Simulation summary

According to LAK, Ti5Se4 (space group No. 87) (remark: doubtful: it includes the strain energy of another functional's geometry) has a formation energy of -1.02 eV/atom.
At the DFT-PBEsol level, neutral V_{C} in Sc3C (space group No. 166) (in the scandium-rich limit, using a cell of 36 atoms) shows a formation energy of 0.15 eV.
According to DFT (LDA), BaCuBiSe3 (space group No. 11) has a calculated smallest direct gap of 0.536 eV.
According to r2SCAN+D3(BJ)-ATM, neutral V_{I} (site 1 of 2) in AgI (space group No. 186) (simulation box of 32 atoms) (remark: doubtful: the moment doesn't fit the electron count, so bands are partly filled on this k-mesh) has a net spin moment of the cell of 0.778 μB and a largest spin moment on one atom of 0.084 μB.
At the HISS level, AuInCr4S8 (space group No. 216) shows a calculated widest gap near the Fermi level of 1.360 eV, a calculated gap between filled and empty levels of 1.360 eV and a largest spin moment on one atom of 3.018 μB.
At the DFT (r2SCAN) level, PdAg5 (space group No. 65) shows a density of states within about 0.4 eV of the Fermi level of 0.259 states/eV per atom.
According to hybrid DFT (HSE06), a (110)-oriented surface of NaTl2AlF6 (space group No. 225) (film thickness 8.8 Å) has an electron affinity of 2.38 eV.
At the PBEsol+D3(BJ) level, a neutral P vacancy (site 5 of 5) in Ga6NP5 (space group P3m1) (48-atom cell) (remark: doubtful) shows a net spin moment of the cell of 0.333 μB and a largest spin moment on one atom of 0.072 μB.